CaSnGeO5 [C2/c] by HSE06 → clamped-ion dielectric permittivity ε(∞) 3.31, real part of the refractive index 1.82, optical birefringence 0.051, reflectivity below the band gap 0.084, α_el 10.7 Å³ per formula unit
BaZrV2O8 [P-3m1] by r2SCAN → clamped-ion dielectric permittivity ε(∞) 3.69, real part of the refractive index 1.92, optical birefringence 0.076, reflectivity below the band gap 0.099, α_el 22.6 Å³ per formula unit, highest polar longitudinal optical phonon frequency 988 cm-1
Al3Ca3O14SbSi2 [#150] by r2SCAN → clamped-ion dielectric permittivity ε(∞) 2.96, ε_ionic 11.1, real part of the refractive index 1.72, optical birefringence 0.010, reflectivity below the band gap 0.070, α_el 25.9 Å³ per formula unit
SrAl2Te2Se2 [Cccm] by r2SCAN and r2SCAN+rVV10 → clamped-ion dielectric permittivity ε(∞) 5.68, ε_ionic 5.24, real part of the refractive index 2.38, optical birefringence 0.311, reflectivity below the band gap 0.167, α_el 30.7 Å³ per formula unit
Ca2O7Ta2 [#36] by r2SCAN → clamped-ion dielectric permittivity ε(∞) 4.17, ε_ionic 62.7, real part of the refractive index 2.04, optical birefringence 0.066, reflectivity below the band gap 0.117, α_el 17.7 Å³ per formula unit
CuMg5O6 [C2/m] by HSE06 → clamped-ion dielectric permittivity ε(∞) 3.33, real part of the refractive index 1.83, optical birefringence 0.066, reflectivity below the band gap 0.085, α_el 11.7 Å³ per formula unit
Ba2IrO6Zn [#225] by r2SCAN and HSE06 → clamped-ion dielectric permittivity ε(∞) 5.60, ε_ionic 20.1, real part of the refractive index 2.37, optical birefringence 0.000, reflectivity below the band gap 0.165, α_el 19.2 Å³ per formula unit
O5S2Tb2Ti2 [#139] by HSE06 → clamped-ion dielectric permittivity ε(∞) 5.62, real part of the refractive index 2.37, optical birefringence 0.025, reflectivity below the band gap 0.165, α_el 23.7 Å³ per formula unit